sanguite (KCuCl$_{3}$) by r2SCAN meta-GGA -> bulk modulus K 18 GPa
Cr$_{3}$Ni$_{2}$N [P4$_{1}$32] by r2SCAN meta-GGA -> bulk modulus K 155 GPa
Ca$_{4}$Cu$_{2}$Ag$_{5}$ [P2/m] by r2SCAN meta-GGA -> bulk modulus K 50 GPa
Cu$_{2}$ZrIn [P6$_{3}$/mmc] by r2SCAN meta-GGA -> bulk modulus K 128 GPa
Hf2CuAu [P4mm] by r2SCAN meta-GGA -> bulk modulus K 144 GPa
CaCo(AsO4)(OH) [P212121] by r²SCAN+U -> bulk modulus K 99 GPa
Sc$_{4}$MgRu$_{3}$ [P4/mmm] by r2SCAN meta-GGA -> bulk modulus K 116 GPa
Y$_{5}$CoRh$_{4}$ [P4/mmm] by r2SCAN meta-GGA -> bulk modulus K 106 GPa
YScAgZn [F-43m] by r2SCAN meta-GGA -> bulk modulus K 76 GPa
Ge$_{2}$ON$_{2}$ [Cmc2$_{1}$] by r2SCAN meta-GGA -> bulk modulus K 85 GPa
VP [I4$_{1}$md] by r2SCAN meta-GGA -> bulk modulus K 187 GPa
Ca$_{3}$Pd [Pnma] by r2SCAN meta-GGA -> bulk modulus K 28 GPa
LiZn$_{13}$ [Fm-3c] by r2SCAN meta-GGA -> bulk modulus K 81 GPa
Zr$_{2}$AgZn [P4/mmm] by r2SCAN meta-GGA -> bulk modulus K 109 GPa
Fe$_{5}$W(PO$_{4}$)$_{6}$ [P1] by r²SCAN+U -> bulk modulus K 141 GPa
V$_{2}$MoTe$_{6}$ [C2/m] by r²SCAN+rVV10 -> bulk modulus K 33 GPa